Calculated properties

Calculations on the (010) surface of Co4Al5Si (space group C2/m) (5.9 Å film) with r2SCAN-L (remark: doubtful: it includes the strain energy of another functional's geometry) yield a surface energy of 1.82 J/m².

With DFT (PBEsol), we obtain for tetragonal LaPdGeN (space group #129) a lowest optical phonon at the zone centre (negative if imaginary) of 95.99 cm⁻¹.

Calculations on a selenium-for-sulfur substitution in orthorhombic KNaS (space group #62) (1 in 8) with MACE-MPA-0 (machine-learned potential) yield a substitution energy of -0.03 eV.

With PBEsol+D3(BJ)-ATM, we obtain for Ag substituting for In in Ir3InAl2 (space group P4/mmm) (1 in 4) a density of states within about 0.4 eV of the Fermi level of 0.267 states/eV per atom.

Calculations on a germanium-for-antimony substitution in trigonal ordered Cs0.5Rb0.5CdSb (space group #164) (1 in 8) with r2SCAN meta-GGA (remark: doubtful: the moment doesn't fit the electron count, so bands are partly filled on this k-mesh) yield a net spin moment of the cell of 0.556 μB and a largest spin moment on one atom of 0.186 μB.

With HSE06 hybrid DFT, we obtain for the (110) surface of SnGe2 (space group Imma) (11.9 Å film, hydrogen-capped) an electron affinity of 3.52 eV.

Calculations on a titanium-for-scandium substitution in tetragonal Sc2Mn2CSi2 (space group #139) (1 in 10) with r2SCAN meta-GGA yield a lattice constant a of 3.788 Å, a lattice constant c of 13.46 Å, a mean distance from the doped site to its nearest neighbour of 2.136 Å and a change in volume per atom of -0.788 %.

With r2SCAN meta-GGA, we obtain for a neutral iridium-on-scandium antisite defect in C15 ScIr2 (24-atom cell) a density of states within about 0.4 eV of the Fermi level of 0.861 states/eV per atom.

With r2SCAN+rVV10, we obtain for trigonal TaPtSSe3 (space group #156) a density of states within about 0.4 eV of the Fermi level of 0.306 states/eV per atom.

Calculations on the (100) surface of orthorhombic WPt3 (space group #59) (6.8 Å film) with optB88-vdW yield a density of states within about 0.2 eV of the Fermi level of 0.727 states/eV per atom.

With DFT (PBEsol), we obtain for monoclinic MnAu3Al2 (space group #12) (remark: not the ground state) a lattice constant a of 4.364 Å, a lattice constant b of 13.17 Å and a lattice constant c of 6.569 Å.

Calculations on neutral interstitial niobium in trigonal Ta4Nb2C3 (space group #157) (27-atom cell) with r2SCAN meta-GGA yield a largest shift of a host atom of 2.180 Å.

Calculations on a 2D sheet of orthorhombic TiCl2 (space group #42) (3 layers) with HSE06+D3 yield a cleavage energy of 0.25 J/m².

Calculations on a tin-for-germanium substitution in monoclinic Sr2GeO4 (space group #14) (1 in 4) with HISS yield a computed widest gap near the Fermi level of 5.817 eV and a computed gap between filled and empty levels of 5.817 eV.

Calculations on a thallium-for-aluminum substitution in cubic Y4RhAl (space group #216) (1 in 4) with MS0 yield a density of states within about 0.4 eV of the Fermi level of 0.755 states/eV per atom.

Calculations on cubic Ti3TlC (space group #221) with r2SCAN meta-GGA yield a density of states within about 0.4 eV of the Fermi level of 0.741 states/eV per atom, a shear modulus (Hill average) of 87.65 GPa, a Young's modulus (Hill average) of 221.8 GPa, an elastic constant C11 of 296.4 GPa, an elastic constant C12 of 87.90 GPa and an elastic constant C44 of 78.03 GPa.

With HSE06 hybrid DFT, we obtain for the (11-20) surface of trigonal Mo2CoNi2Si4 (space group #164) (3.8 Å film) a computed band gap of 0.00 eV.

Calculations on V2Pt3Se5Te5 (space group Cm) with r2SCAN+rVV10 (remark: doubtful: it includes the strain energy of another functional's geometry) yield a formation energy of -0.50 eV per atom.

With DFT (PBEsol), we obtain for the (100) surface of tetragonal ordered Mg0.2Cd0.8O (space group #82) (7.8 Å film) a surface energy of 1.50 J/m².

Calculations on a neutral missing oxygen atom in monoclinic LaAg2O4 (space group #15) (28-atom cell) with r2SCAN-L yield a density of states within about 0.4 eV of the Fermi level of 0.371 states/eV per atom.

Calculations on the (10-10) surface of hexagonal CoPt5 (space group #189) (8.2 Å film) with HISS yield a magnetic moment of 0.89 μB per atom.

With HSE06 hybrid DFT, we obtain for the (010) surface of orthorhombic Sc2CuSe (space group #63) (10.5 Å film) a work function of 3.51 eV.

Calculations on P substituting for C in Hf2PbC (space group P63/mmc) (1 in 8) with r2SCAN meta-GGA yield a lattice constant a of 3.406 Å, a lattice constant c of 14.60 Å, a mean distance from the doped site to its 6 nearest neighbours of 2.461 Å and a change in volume per atom of 2.305 %.

With HSE06 hybrid DFT, we obtain for a sheet of TiPtSe4 an electron affinity of 4.62 eV.

Calculations on a neutral interstitial hydrogen atom in trigonal ordered WS1.5Se0.5 (space group #156) (24-atom cell) with r2SCAN meta-GGA (remark: doubtful) yield a net spin moment of the cell of 0.310 μB and a largest spin moment on one atom of 0.054 μB.

With HSE06 hybrid DFT, we obtain for a neutral Al vacancy in V6MoAl (space group Pm-3) (32-atom cell, from the pure elements) (remark: doubtful: it includes the strain energy of another functional's geometry) a formation energy of 4.73 eV.

Calculations on the (10-10) surface of hexagonal Ca3STe2 (space group #194) (7.3 Å film) with optPBE-vdW (remark: doubtful: the cells may differ in a second way, such as a distortion that only some of them made, so their differences needn't come from the stated change) yield an electron affinity of 3.61 eV.

With HSE06 hybrid DFT, we obtain for a silicon-for-carbon substitution in orthorhombic Nb2C (space group #62) (1 in 8) a substitution energy of 3.26 eV.

Calculations on a selenium-for-sulfur substitution in trigonal HfZrCS (space group #164) (1 in 8) with SG4 yield a density of states within about 0.4 eV of the Fermi level of 0.217 states/eV per atom.

Calculations on the (100) surface of tetragonal Mn2Ga5 (space group #127) (8.7 Å film) with BEEF-vdW yield a work function of 4.31 eV.

Calculations on a neutral missing silver atom in cubic Fr2AgF6 (space group #225) (36-atom cell, from the pure elements) with r2SCAN-L (remark: doubtful: it includes the strain energy of another functional's geometry) yield a formation energy of 7.24 eV.

Calculations on tetragonal Ni2CuIn (space group #139) with DFT (PBEsol) yield an elastic constant C13 of 147.7 GPa, an elastic constant C33 of 200.2 GPa, an elastic constant C44 of 93.22 GPa, a Poisson's ratio (Hill average) of 0.337, a longitudinal speed of sound in a polycrystal of 5.051 km/s and a transverse speed of sound in a polycrystal of 2.503 km/s.